Computed values

With hybrid DFT (HSE06), we obtain for the C-La pair (C_O–La_Hf) in m-HfO₂ (remark: the host may rearrange around C_O–La_Hf(+5); C_O–La_Hf(+5) may not be converged) a metastable (+5/+4) CTL above the VBM of 2.89 eV and a metastable (+5/+4) CTL below the CBM of 2.80 eV.

Calculations on the Ge-Nb pair (Ge_Zr–Nb_Zr) in monoclinic ZrO₂ (space group P2₁/c) with hybrid DFT (HSE06) yield a metastable (+1/0) CTL above the VBM of 3.86 eV, a metastable (+1/0) CTL below the CBM of 1.35 eV, a metastable (0/-1) CTL above the VBM of 3.29 eV and a metastable (0/-1) CTL below the CBM of 1.91 eV.